Compound; Space group; Theory; Bulk modulus [GPa]
Ag3TaSe4; P-43m; DFT (PBEsol); 26
BiTeS2; C2, no. 5; DFT-LDA; 25
Pt4Al3GaGe4; P-43m, no. 215; PET-MAD-S 1.6 (machine-learned potential); 118
HfZrPtN; P-6m2, no. 187; MACE-MPA-0 (machine-learned potential); 158